Calculated properties

Within r²SCAN+rVV10 on rescaled r²SCAN geometries, F<sub>i</sub> diffusion in cubic ruthenium aluminide (Pm-3m, no. 221) (remark: not checked against measurements) is found to have an E<sub>m</sub> (3D diffusion, without ZPE) of 0.11 eV and an E<sub>m</sub> for 3D diffusion (incl. r2SCAN ZPE) of 0.09 eV.